TaFe5C (tantalum iron carbide) in P4/mmm by r2SCAN meta-GGA -> magnetic moment per atom 1.9 Bohr magnetons per atom
VO2F in P21/c by r2SCAN meta-GGA -> computed minimum vertical gap between the valence and conduction bands 2.28 eV